Simulation summary

Compound; Space group; System; Functional; Atomic volume [Å³ per atom]
trigonal ordered W0.5Mo0.5S1.5Se0.5; P3m1, no. 156; -3% [1-100] uniaxial strain; PET-OMat-S+D3(BJ) (machine-learned potential); 17.8
trigonal NbWS2Se2; P3m1, no. 156; (0001)-plane biaxial strain: -1.6%; GFN1-xTB (tight binding); 16.8
tetragonal CaMgCl4; P4/mmm, no. 123; -; LDA; 21.5
orthorhombic BaPb; Cmcm, no. 63; (001)-plane biaxial strain: -1.6%; PBEsol; 39.4